Calculated properties

CdSc2O4 (Fd-3m) (at 4 GPa) was studied in CHGNet 0.3.0 (machine-learned potential), where its speed of sound (longitudinal, polycrystalline) equals 6.396 km s⁻¹, its shear sound speed (polycrystalline) equals 2.730 km s⁻¹ and its θ_D from elastic constants equals 390.4 K.

Within PET-OMat-S (machine-learned potential), VZr2NbO8 (vanadium zirconium niobium oxide) (#35) is found to have a B_0 of 189 GPa.